Calculations on LaSc2AlN4 [Pmmm] (on the lattice of YSc2AlN4) with DFT (LDA) yield an electronic density of states near the Fermi level (within about 0.2 eV) of 0.164 states/eV per atom.